DFT results

| Compound | Case | Method | Remark | Isotropic ¹³⁹La hyperfine coupling a [MHz] | Axial ¹³⁹La hyperfine coupling b (A∥ = a + 2b) [MHz] |
|---|---|---|---|---|---|
| hexagonal lanthana | F–Ge complex (FO–GeLa), charge +1, spin 1/2, on the O site with 6 La at a mean 2.73 Å, about Cs symmetry, nucleus: La with 7 O at 2.36 to 2.78 Å, 3.92 Å from the atom with the most spin, mean of 2 alike | DD-PBE0 on HSE06 geometries | this charge is never the stable one; the isotropic part lacks core polarization | 9.55 | 1.37 |